Computed values

compound	symmetry	system	theory	remark	result
NbWAsP3	Cm	+2.4% biaxial strain in the (001) plane	GGA-PBEsol	-	longest distance from As to its first shell of neighbours 2.913 Å; strain normal to the (001) plane -2.072 %
GaAl$_{2}$As$_{3}$	Imm2, #44	-	GGA-PBEsol	-	longest distance from As to its first shell of neighbours 2.467 Å
Al$_{4}$As$_{3}$Sb	Cm, #8	biaxially strained by +4.5% in the (010) plane	GGA-PBEsol	-	longest distance from As to its first shell of neighbours 2.593 Å; strain normal to the (010) plane -2.306 %
CuGaAsCl	I2$_{1}$2$_{1}$2$_{1}$, #24	P = 4 GPa	GGA-PBE	-	longest distance from As to its first shell of neighbours 2.367 Å; change in volume -8.758 %
In$_{2}$Ga$_{3}$N$_{2}$As$_{3}$	Imm2, #44	-	GGA-PBE	-	longest distance from As to its first shell of neighbours 2.605 Å
In$_{4}$NAs$_{3}$	Pmm2, #25	-	DFT-LDA	-	longest distance from As to its first shell of neighbours 2.654 Å
InGa3As4	Amm2	+3% biaxial strain in the (001) plane	r²SCAN	-	longest distance from As to its first shell of neighbours 2.624 Å; strain normal to the (001) plane -2.822 %
Zn$_{2}$As$_{3}$I	C2/c, #15	+0.75% [010] uniaxial strain	GGA-PBE	-	longest distance from As to its first shell of neighbours 2.560 Å; mean transverse strain -0.206 %
In2GaAs2Sb	Imm2	+0.75% biaxial strain in the (001) plane	GGA-PBE	-	longest distance from As to its first shell of neighbours 2.694 Å; strain normal to the (001) plane -0.735 %
In$_{2}$AlAs$_{3}$	Cc, #9	biaxially strained by +2% in the (010) plane	GGA-PBEsol	-	longest distance from As to its first shell of neighbours 2.682 Å; strain normal to the (010) plane -1.263 %
In$_{4}$Ga$_{4}$P$_{5}$As$_{3}$	Cm, #8	+0.8% [010] uniaxial strain	GGA-PBE	-	longest distance from As to its first shell of neighbours 2.634 Å; mean transverse strain -0.192 %
Al$_{2}$PAs	Pm, #6	+1.6% [010] uniaxial strain	GGA-PBE	-	longest distance from As to its first shell of neighbours 2.480 Å; mean transverse strain -0.396 %
AsPN$_{2}$Cl$_{4}$	Cm, #8	+3% [010] uniaxial strain	PBE+D3(BJ)	-	longest distance from As to its first shell of neighbours 1.753 Å; mean transverse strain -0.007 %
GaB$_{5}$As$_{6}$	Pmm2, #25	-	r²SCAN	-	longest distance from As to its first shell of neighbours 2.322 Å
Al$_{4}$PAs$_{3}$	Pmm2, #25	biaxially strained by +3% in the (001) plane	GGA-PBEsol	-	longest distance from As to its first shell of neighbours 2.492 Å; strain normal to the (001) plane -3.187 %
In$_{3}$GaN$_{3}$As	Pm, #6	-3.6% [100] uniaxial strain	r²SCAN	-	longest distance from As to its first shell of neighbours 2.492 Å; mean transverse strain 1.179 %
Pd$_{2}$As	Cmc2$_{1}$, #36	biaxially strained by -0.75% in the (001) plane	r²SCAN	-	longest distance from As to its first shell of neighbours 2.878 Å; strain normal to the (001) plane 0.738 %
B4NP2As	Amm2	-	GGA-PBEsol	-	longest distance from As to its first shell of neighbours 2.033 Å
In2Ga8As5Sb5	Cm	-1% biaxial strain in the (001) plane	GGA-PBEsol	-	longest distance from As to its first shell of neighbours 2.616 Å; strain normal to the (001) plane 0.709 %
ThCr2Si2-type BaPd$_{2}$As$_{2}$	-	+3.6% (001) biaxial strain, out-of-plane dimension fixed	GGA-PBEsol	doubtful	longest distance from As to its first shell of neighbours 2.855 Å
B$_{3}$NPAs	Cm, #8	P = 5 GPa	GGA-PBEsol	-	longest distance from As to its first shell of neighbours 2.067 Å; change in volume -2.606 %
GaBAsSb	Pmm2, #25	-	GGA-PBE	-	longest distance from As to its first shell of neighbours 2.449 Å
Ga$_{3}$Al$_{2}$AsSb$_{4}$	Cm, #8	biaxially strained by -2% in the (001) plane	GGA-PBEsol	-	longest distance from As to its first shell of neighbours 2.500 Å; strain normal to the (001) plane 1.604 %
Ca$_{2}$Mg$_{4}$AsBi$_{3}$	Cm, #8	+1.2% [001] uniaxial strain	GGA-PBE	-	longest distance from As to its first shell of neighbours 2.787 Å; mean transverse strain -0.306 %